BEEF-vdW gives the (11-20) surface of In4NP3 in P3m1 (10.0 Å film) an ionization energy of 5.4 eV.
HSEsol predicts that trigonal Au3In3PdSn3 in #156 (remark: doubtful) has an average DOS within approximately ±0.4 eV of the Fermi level of 0.275 states/eV per atom.
DFT-PBEsol gives rhombohedral Ag3AsO4 in #161 an elastic stiffness coefficient c44 of 15.42 GPa, a Poisson's ratio (Hill) of 0.422, an isotropic aggregate VP of 3.588 km s⁻¹, a vt (polycrystal) of 1.321 km s⁻¹ and a θD from the mean sound velocity of 184.3 K.
DFT-PBEsol predicts that the (10-10) surface of Sc3Cu3SiGe2 in P-62m (11.1 Å film) has a specific surface energy of 1.9 J/m^2.